Calculated properties

We ran r²SCAN on Na1 O7 Sc1 V2 (C2, monoclinic) and found that its principal EFG component V_zz at the Na site is 1.50 ×10²¹ V/m², its Na-site field-gradient asymmetry parameter is 0.44, its magnitude of C_Q(Na) is 3.76 MHz, its frequency of the uppermost Na NQR line is 1.94 MHz, its principal EFG component V_zz at the Sc site is 1.34 ×10²¹ V/m² and its Sc-site field-gradient asymmetry parameter is 0.88.